## PbZn8Sn3O16 [P2, No. 3]
r2SCAN+rVV10 results
ΔHf: -1.68 eV per atom

## KNaCaSnO4 [I-4, No. 82]
HSE results
ΔHf: -1.92 eV per atom